Crystal & Space group & Method & Mean interband ε2 from 800 to 2500 nm \\
\hline
TaNbCSe2 & P3m1 & r²SCAN+rVV10 & 24 \\
Ru$_{2}$PrP$_{2}$ & I4/mmm & DFT-r2SCAN & 16 \\
In$_{3}$PtRhY$_{3}$Ge & P-6 & DFT-r2SCAN & 22 \\
Sc$_{6}$GeSe$_{2}$S$_{3}$ & C2/m & DFT-r2SCAN & 16 \\
AuNi$_{3}$YB & P6/mmm & DFT-r2SCAN & 40 \\
InZn$_{3}$Mg$_{4}$ & P4/mmm & DFT-r2SCAN & 48 \\
AlGa$_{2}$AuCa & Imm2 & DFT-r2SCAN & 15 \\
PtRu$_{2}$Sc$_{8}$ & Imm2 & DFT-r2SCAN & 24 \\
Ga$_{4}$AgIrSc$_{2}$ & Amm2 & DFT-r2SCAN & 29 \\
Sc$_{10}$C$_{3}$Sb$_{4}$ & I4/mmm & DFT-r2SCAN & 22 \\
Ta4AlP & P4/mcc & DFT-r2SCAN & 39 \\
In$_{2}$Ni & Fddd & DFT-r2SCAN & 47 \\
AlZn$_{3}$Sr$_{2}$Ge$_{4}$ & P-4m2 & DFT-r2SCAN & 13 \\
Cu$_{9}$ZrSc$_{2}$ & R-3m & DFT-r2SCAN & 47 \\
Mg2CuGe & P21/m & DFT-r2SCAN & 32 \\
BiIn$_{4}$Pd$_{15}$ & P4/mmm & DFT-r2SCAN & 38 \\
Pt$_{6}$CrTi & P4/mmm & DFT-r2SCAN & 48 \\
Au$_{2}$AgPd$_{5}$ & Pbam & DFT-r2SCAN & 37 \\
PtZr$_{3}$C & Imma & DFT-r2SCAN & 26 \\
PtLaP & P6$_{3}$/mmc & DFT-r2SCAN & 18 \\
AuNbTaC & R3m & DFT-r2SCAN & 27 \\
Zn$_{2}$NiZr$_{6}$ & P-62m & DFT-r2SCAN & 41 \\
GaFe$_{3}$Ge$_{2}$ & P6/mmm & DFT-r2SCAN & 30 \\
GaAuBaGe$_{2}$ & I-4m2 & DFT-r2SCAN & 31 \\
BaMg2Sn2 & P4/nmm & DFT-r2SCAN & 9.8 \\
IrNi$_{2}$W & I-4m2 & DFT-r2SCAN & 37 \\
GaIrNiNb & I-4m2 & DFT-r2SCAN & 29 \\
Zn$_{5}$NbHf$_{6}$ & Immm & DFT-r2SCAN & 30 \\
SnTi$_{2}$N & R3m & DFT-r2SCAN & 35 \\
Pd$_{2}$ScLaSi$_{2}$ & P-3m1 & DFT-r2SCAN & 18 \\
Ag$_{3}$S$_{2}$ & Fdd2 & DFT-r2SCAN & 8.2 \\
MoGaAl4 & P6322 & DFT-r2SCAN & 20 \\